Task: estimate the rev-vdW-DF2//r2SCAN+rVV10 result for a full inhibitor layer of bis(dimethylamino)dimethylsilane (bound by SiMe2(NMe2)2 → SiC4H12N* + C2H6N*) on TiN (100), bare (inhibitor coverage 1.1 nm⁻² (molecules), 1.78 nm² cell) (remark: r2SCAN+rVV10 missed its lab check on layers' densities and losses).
Answer: mean per-molecule reaction energy (ΔE) -1.23 eV and reaction energy for refilling the vacancy left by the most weakly bound molecule -1.27 eV

Q: What does r2SCAN+rVV10//rev-vdW-DF2 give for MoI* dissociation to Mo* and I* on Mo(110) at a preadsorbed O coverage of 8.0 nm⁻² (slab cell with a surface area of 1.12 nm²) (remark: this method puts whole depositions too far uphill; the layer rearranges into a higher form than its reference, and a lower one may exist)?
A: The surface reaction energy ΔE, each adsorbate in its own cell is 0.33 eV.

Task: estimate the scalar-relativistic r2SCAN result for the Ne–Zr pair (neutral atoms, isolated) (energetically lowest electronic state obtained).
Answer: E_HOMO at R = 1.1 Å -3.91 eV, E_HOMO at R = 1.2 Å -3.74 eV, E_HOMO at R = 1.3 Å -3.58 eV, E_HOMO at R = 1.4 Å -3.51 eV, E_HOMO at R = 1.5 Å -3.49 eV and E_HOMO at R = 1.6 Å -3.04 eV

Q: What does r2SCAN+rVV10//PBE0-D3(BJ) give for the gas-phase reaction CH3NHCH2CH2N(CH3)CH3 → CH3N(CH3)CHCH2 + CH3NH2 (remark: not checked against measurements)?
A: The heat of reaction, ΔH, at 298 K is 39.7 kJ/mol.